## monoclinic hafnium oxide, tungsten on the hafnium site complexed with silicon on the hafnium site, charge -2, spin 1, about C1 symmetry, nucleus: O with 1 Si at 1.67 Å and 2 Hf at 2.11 to 2.19 Å, 4.43 Å from the atom with the most spin
r2SCAN on HSE06 geometries results
remark: may be spin-contaminated; in a test radical the isotropic part was over 25% off the all-electron value
isotropic part of the ¹⁷O hyperfine tensor: 31.9 MHz
¹⁷O dipolar hyperfine coupling T (A∥ = a_iso + 2T): 4.32 MHz